Simulation summary

* Zr3SSe5 (space group P3m1), +1% biaxial strain in the (0001) plane: rVV10 (remark: without LO-TO splitting) highest phonon wavenumber at q = 0 (without LO–TO splitting) 289 cm^-1
* trigonal ordered Ba0.5Sr0.5CaOTe (space group P3m1): mTASK calculated minimum direct band gap 4.671 eV
* monoclinic ordered Sc0.5In0.25Al0.25N (space group C2/m), ε_[100] = -1.6%, uniaxial: r2SCAN E_strain 3.553 meV/atom, uniaxial stress σ (positive in tension) -6.206 GPa
* monoclinic Li2HgSiS2Se2 (space group C2): r2SCAN lowest zone-center optical phonon frequency (negative if imaginary) 47.33 cm^-1, mean electronic dielectric constant ε∞ 5.654, zero-frequency electronic refractive index (directional average) 2.378
* Sc2RuAg2 (space group I4/mmm): PBEsol elastic stiffness constant C33 153.6 GPa, elastic stiffness constant C44 55.40 GPa, Hill-averaged Poisson ratio 0.315, longitudinal sound velocity vl (polycrystalline) 4.927 km s⁻¹, transverse elastic wave velocity in the polycrystal 2.561 km s⁻¹, elastic Debye temperature θD 330.6 K
* orthorhombic Zr2Al (space group Amm2): AM05 DOS near EF (about ±0.4 eV) 0.834 states/eV per atom
* tetragonal ScHfCu2 (space group I4/mmm): vdW-DF3-opt2 DOS near EF (about ±0.2 eV) 1.158 states/eV per atom, average Fermi velocity 2.696 10⁵ m/s
* CaAl2TiO6 (space group R3): PBEsol elastic stiffness constant C33 287.8 GPa, elastic stiffness constant C44 83.69 GPa, Hill-averaged Poisson ratio 0.282, longitudinal sound velocity vl (polycrystalline) 8.819 km s⁻¹, transverse elastic wave velocity in the polycrystal 4.861 km s⁻¹, elastic Debye temperature θD 753.0 K
* trigonal HfZr2S5Se (space group P3m1): mBEEF orientationally averaged effective hole mass (harmonic average) 0.369 m_e
* monoclinic Nb5Hf (space group C2/m): PET-OMat-S (machine-learned potential) V/N 18.9 Å3/atom
* Ga2Al4N5P (space group P3m1): HSEsol+SOC calculated bandgap energy 0.00 eV
* monoclinic GaBrI2 (space group Cm), keeping the AlBrI2 lattice: RS-DDH calculated minimum direct band gap 3.682 eV
* rhombohedral ordered Cd0.6Hg0.4Te (space group R3m): Stillinger-Weber (force field) V/N 33.9 Å3/atom
* tetragonal AgLaCoAl2 (space group P4/mmm): SevenNet-l3i5 (machine-learned potential) bulk modulus 81 GPa
* monoclinic Ga2Te3 (space group Cm): LDA (remark: doubtful: the gap is so narrow that the bands may be crossed or inverted) calculated bandgap energy 0.07 eV [experiment: Ga2Te3 (sphalerite, F-43m): band gap = 1.35 eV (298 K)]
* tetragonal ordered Hf0.5Zr1.5Pd (space group P4mm): SevenNet-0 (machine-learned potential) V/N 20.1 Å3/atom
* tetragonal In2GaAl3As6 (space group P-4m2), keeping the In2GaAl3Sb6 lattice: M06-2X calculated minimum direct band gap 1.988 eV
* rhombohedral Ba3Sb2O8 (space group R-3m): AK13 calculated minimum direct band gap 4.134 eV
* tetragonal Mo3Sn (space group P4/mmm): r2SCAN calculated bandgap energy 0.00 eV
* tetragonal NaPtPS4 (space group I4/mcm): r2SCAN lowest zone-center optical phonon frequency (negative if imaginary) 56.90 cm^-1, mean electronic dielectric constant ε∞ 4.949, zero-frequency electronic refractive index (directional average) 2.225
* SrCaO2 (space group I41/amd), -3% uniaxial strain along [110]: r2SCAN lowest zone-center optical phonon frequency (negative if imaginary) 135.3 cm^-1, mean electronic dielectric constant ε∞ 3.537, zero-frequency electronic refractive index (directional average) 1.881
* rhombohedral BaIn2P2 (space group R-3m): PET-OMat-S (machine-learned potential) bulk modulus 46 GPa
* trigonal Pd2In3 (space group P-3m1), (0001) in-plane biaxial strain of -1.6%: SCAN (remark: doubtful: the k-mesh, or the interpolation on it, may be too coarse) E_strain 7.531 meV/atom, mean in-plane normal stress in the tension-positive convention -3.703 GPa
* monoclinic SrCu2GeS2Se2 (space group C2): PBEsol V/N 21.5 Å3/atom